PBEsol on HSE06 geometries predicts that Fe_Si in sinoite (Si₂N₂O) (charge -1, spin 5/2, about C1 symmetry, nucleus: Fe with 1 O at 1.82 Å and 3 N at 1.89 to 1.91 Å, part of the defect and with the most spin) has a Voronoi atomic spin population ρ of 3.868 electrons.
PBEsol on HSE06 geometries predicts that interstitial O in hexagonal La2O3 [P-3m1] (charge +1, spin 1/2, about Ci symmetry, nucleus: La with 7 O at 2.36 to 2.73 Å, 4.73 Å from the atom with the most spin, mean of 2 alike) (remark: this charge is never the stable one) has a Voronoi atomic spin population ρ of 0.001 electrons.
r²SCAN on HSE06 geometries predicts that Scᵢ in Si (charge +1, spin 1, about C3v symmetry, nucleus: Sc with 10 Si at 2.50 to 2.82 Å, part of the defect and with the most spin) (remark: the ground state is unsure) has a Voronoi atomic spin population ρ of 0.508 electrons.
r²SCAN on HSE06 geometries gives Niᵢ in 4H-SiC [P6₃mc] (4H polytype, charge +2, spin 1, about C3v symmetry, nucleus: Si with 4 C at 1.87 to 1.93 Å, 3.78 Å from the atom with the most spin, mean of 3 alike) a Voronoi atomic spin population ρ of 0.011 electrons.
r²SCAN on HSE06 geometries predicts that Siᵢ in zinc-blende SiGe (an ordered alloy, charge -1, spin 1/2, about C1 symmetry, nucleus: Si with 1 Si at 2.35 Å and 3 Ge at 2.41 Å, 4.34 Å from the atom with the most spin) (remark: the state is in doubt; probably depends on the cell's size) has a Voronoi atomic spin population ρ of 0.037 electrons.
PBEsol on HSE06 geometries gives Y_Si in β-Si₃N₄ (charge -2, spin 1/2, about Cs symmetry, nucleus: Si with 4 N at 1.72 to 1.73 Å, 7.39 Å from the atom with the most spin) (remark: this charge is never the stable one) a Voronoi atomic spin population ρ of 0.004 electrons.
HSE06 gives Fe_Sn in rutile SnO₂ (charge -1, spin 5/2, about D2h symmetry, nucleus: Sn with 6 O at 2.05 to 2.07 Å, 4.76 Å from the atom with the most spin, mean of 4 alike) a Voronoi atomic spin population ρ of 0.000 electrons.
DD-PBE0 on HSE06 geometries gives the (v_O + v_Zr) complex in HfZrO₄ [Pc] (polar orthorhombic phase, Hf and Zr in alternate (001) planes, charge -1, spin 1/2, on the O site with 1 Hf and 2 Zr at a mean 2.11 Å, about C1 symmetry, nucleus: Hf with 7 O at 2.04 to 2.26 Å, 2.09 Å from the atom with the most spin) (remark: this charge is never the stable one) a Voronoi atomic spin population ρ of -0.013 electrons.
DD-PBE0 on HSE06 geometries gives the (P_Si + v_Si) complex in alpha-quartz SiO₂ (charge 0, spin 1/2, about C1 symmetry, nucleus: Si with 4 O at 1.60 to 1.61 Å, 4.16 Å from the atom with the most spin) a Voronoi atomic spin population ρ of 0.000 electrons.
r²SCAN on HSE06 geometries predicts that the (Si_Hf + Nᵢ) complex in m-HfO₂ (charge 0, spin 1/2, about C1 symmetry, nucleus: O with 1 N at 1.33 Å and 2 Hf at 2.14 to 2.15 Å, 1.33 Å from the atom with the most spin) (remark: this charge is never the stable one) has a Voronoi atomic spin population ρ of 0.178 electrons.
r²SCAN on HSE06 geometries predicts that N on O's site in cubic Y2O3 [Ia-3] (charge +3, spin 1, about C1 symmetry, nucleus: Y with 5 O at 2.15 to 2.30 Å and 1 N at 2.72 Å, 2.72 Å from the atom with the most spin) (remark: this charge is never the stable one) has a Voronoi atomic spin population ρ of 0.009 electrons.
DD-PBE0 on HSE06 geometries predicts that the (N_O + v_O) complex in HfSiO₄ [I4₁/amd] (charge 0, spin 1/2, about Cs symmetry, nucleus: Si with 1 N at 1.63 Å and 2 O at 1.64 Å, with the most spin) (remark: this charge is never the stable one) has a Voronoi atomic spin population ρ of 0.463 electrons.
PBEsol on HSE06 geometries predicts that Cl on O's site in monoclinic ZrO2 [P21/c] (charge +2, spin 1/2, on the O site with 3 Zr at a mean 2.09 Å, about C1 symmetry, nucleus: Zr with 6 O at 2.02 to 2.33 Å and 1 Cl at 2.45 Å, 2.33 Å from the atom with the most spin) (remark: this charge is never the stable one) has a Voronoi atomic spin population ρ of -0.002 electrons.
HSE06 gives the (N_As + v_Ga) complex in GaAs (charge -1, spin 1, about Cs symmetry, nucleus: Ga with 4 As at 2.44 to 2.47 Å, 2.44 Å from the atom with the most spin, mean of 2 alike) a Voronoi atomic spin population ρ of 0.012 electrons, a s contribution to the site's PAW-sphere spin magnetisation of -0.003 electrons, a p contribution to the site's PAW-sphere spin magnetisation of 0.003 electrons and a d-projected spin magnetization within the atom's PAW sphere of 0.007 electrons.
DD-PBE0 on HSE06 geometries gives Sn on In's site next to a vacancy of Ga in InGaZnO4 [P2/m] (Ga and Zn ordered in rows, charge -1, spin 1/2, on the In site with 6 O at a mean 2.19 Å, about C1 symmetry, nucleus: Sn with 6 O at 2.01 to 2.14 Å, part of the defect, 4.86 Å from the atom with the most spin) a Voronoi atomic spin population ρ of 0.000 electrons.